Simulation summary

Within r2SCAN+rVV10, LiTlTeSe3 in Cmcm is found to have a mean interband ε2 from 800 to 2500 nm of 10. Within DFT-r2SCAN, Au1 Ga1 Ti2 in P4/mmm is found to have a mean interband ε2 from 800 to 2500 nm of 31. B6 Ce1 Cr2 in Immm was studied in DFT-r2SCAN, where its mean interband ε2 from 800 to 2500 nm equals 48. Within DFT-r2SCAN, V3Al in P4/mmm is found to have a mean interband ε2 from 800 to 2500 nm of 33. Within DFT-r2SCAN, Be9 Hf1 Mo2 in R3̄m is found to have a mean interband ε2 from 800 to 2500 nm of 44. Within DFT-r2SCAN, Sr2NiPt2 in Immm is found to have a mean interband ε2 from 800 to 2500 nm of 24. Within DFT-r2SCAN, B4 Ir1 Y1 in Cmmm is found to have a mean interband ε2 from 800 to 2500 nm of 13. Fe1 Mn1 Ni6 in P4/mmm was studied in DFT-r2SCAN, where its mean interband ε2 from 800 to 2500 nm equals 24. Within DFT-r2SCAN, Hf2 P2 Sc1 in P4/mbm is found to have a mean interband ε2 from 800 to 2500 nm of 30. Ge3 Hf1 Rh3 Sc2 in Amm2 was studied in DFT-r2SCAN, where its mean interband ε2 from 800 to 2500 nm equals 21. Within DFT-r2SCAN, Ge4 Ta3 Ti3 in Amm2 is found to have a mean interband ε2 from 800 to 2500 nm of 40. O1 Pd1 Sc2 Y1 in P4/mmm was studied in DFT-r2SCAN, where its mean interband ε2 from 800 to 2500 nm equals 23. C1 V2 in Pnma was studied in DFT-r2SCAN, where its mean interband ε2 from 800 to 2500 nm equals 46. Ag2 Cu1 Zn1 in P4mm was studied in DFT-r2SCAN, where its mean interband ε2 from 800 to 2500 nm equals 19. Within DFT-r2SCAN, LaMgRhGe2 in I-4m2 is found to have a mean interband ε2 from 800 to 2500 nm of 29. Within DFT-r2SCAN, Ir1 La4 Sn2 in C2/m is found to have a mean interband ε2 from 800 to 2500 nm of 24.